Formula, Case, Functional, Remark, Result
Co + Br system (two neutral atoms in free space), "lowest electronic state found, relative to the separated-atom limit", scalar-relativistic PBE0, not checked against measurements, energy relative to the separated atoms at R = 2 Å -2.807 eV
O interstitial in a Ti3AlC(001)/amorphous HfO2/Ti3AlC(001) stack, "within the electrode, d = 4.0 Å from interface 1, 7.2×10¹³ cm^-2", r2SCAN meta-GGA, one site in one model, d_min of the O atom (bond to Al) 1.84 Å; Bader charge on O -1.62 e
gaseous PtF⁻, "singlet, anion of: platinum monofluoride", ωB97X-D3(BJ), -, distance between Pt and F 1.925 Å
amorphous oxide with a metal composition of In:Ga:Zn = 1:4:1, "Ga atom (neighbours O at 1.83, 1.86 and 1.96 Å; H at 2.20 Å; nearest metal Ga at 3.01 Å; 1.87 Å from the defect) with the most spin in its sphere at an O vacancy holding two H (charge +1; as H2; the missing O was bonded to 3 Ga; nearest metals Ga at 1.9 Å, Ga at 2.4 Å, Ga at 2.8 Å, Ga at 3.0 Å and Ga at 3.2 Å)", r2SCAN meta-GGA, a learned potential made the glass; this form is never the stable one in HSE06, integrated s spin density within the atom's PAW sphere 0.175 electrons; p-orbital spin population in the atom's PAW sphere 0.134 electrons; d-projected spin population within the atomic PAW sphere 0.000 electrons
gaseous GeCl3I⁻, "doublet, anion of: trichloroiodogermane", ωB97X-D3(BJ), -, minimum Ge–Cl distance between central atom and ligand 2.218 Å; longest centre–ligand distance r_max(Ge–Cl) 2.287 Å; distance between Ge and I 2.793 Å; angle Cl-Ge-Cl 101 degrees; min ∠Cl-Ge-I 104 degrees; θ_max(Cl–Ge–I) 141 degrees
reaction between adsorbed cyclo[C(CH(CH2)(CH3))CHCC(CH3)(O)CHCH] and adsorbed O that yields adsorbed cyclo[C(CH(CH2)2)CHCC(CH3)(O)CHCH] and OH on Ru(10-15), -, optB88-vdW//rev-vdW-DF2, the same calculation in rev-vdW-DF2 missed its lab check, activation barrier with respect to the separately adsorbed reactants 1.91 eV
the gas-phase dissociative ionization e⁻ + Ru(EtCp)Et(CO)2 → Ru(EtCp)(CO)2⁺ (rearranged) + C2H5 + 2 e⁻, -, r²SCAN-D4//ωB97X-D3(BJ), not checked against measurements, thermochemical reaction threshold ΔE(0 K) 8.80 eV
gas-phase ion-pair formation e⁻ + SMe → H2CS⁺ + H⁻ + e⁻, parent molecule: methanethiyl radical, ωB97M-V//ωB97X-D3(BJ), not checked against measurements, thermochemical reaction threshold ΔE(0 K) 10.73 eV
gas-phase dissociative ionization e⁻ + TiCl4(SMe2) → TiCl3(SMe2) + Cl⁺ + 2 e⁻, -, B2GP-PLYP-D3(BJ)//ωB97X-D3(BJ), not checked against measurements, thermochemical reaction threshold ΔE(0 K) 16.32 eV
H/Ge(111), "reaction Si2H6(g) + H* → SiH3* + SiH4(g) (exchange with a surface group; the molecule's Si atom gives one of its own H atoms to the leaving group, and takes the surface's) at a surface Ge atom, 1.25 nm² supercell", r²SCAN+rVV10, not checked against measurements; a higher saddle may lie on the way, "forward reaction barrier from the adsorbed state 1.73 eV; TS energy vs. separated reactants 1.54 eV; Ea,rev (from adsorbed products) 2.10 eV; overall activation energy, largest rise from any state to a later one, with desorption included 1.73 eV"
SiFCH3 on the mixed nickel/silicon-terminated NiSi (111) surface, -, r²SCAN+rVV10//rev-vdW-DF2, the same calculation in rev-vdW-DF2 missed its lab check, "formation energy relative to CH4(g), SiH4(g), HF(g) and H2(g) -1.94 eV"
"one W atom on a free-standing 1H-MoS2 monolayer with an S tetravacancy, two adjacent sites vacant in both the top and bottom faces", at its adsorption site, r²SCAN+rVV10, -, Bader charge on the W atom 0.46 e; μ_W (Hirshfeld) 0.00 Bohr magnetons; total spin moment M_tot 0 Bohr magnetons; nearest-neighbor W–Mo distance 2.43 Å; nearest-neighbor W–S distance 2.51 Å